DFT results

Q: What does rev-vdW-DF2//r2SCAN+rVV10 give for the reaction O-H* + HfCp(NMe2)3 → O-Hf(C5H5)(NMe2)2* + HNMe2 (HfCp(NMe2)3 = (cyclopentadienyl)tris(dimethylamido)hafnium) at a full inhibitor layer of 1,3-dimethylimidazol-2-ylidene (bound by IMe + H* → C5H9N2*; 0.7 per nm²) on a-SiO₂ with a surface OH coverage of 4.1 per nm² (in-plane cell area 1.45 nm²) (remark: not checked against measurements; an unconfirmed saddle; one patch of a glass that a learned potential made; the slab has a lower form)?
A: The ΔE‡ relative to the separated reactants is -0.94 eV and the increase in TS energy caused by the inhibitor, relative to the uninhibited surface, each at its best site is 0.52 eV.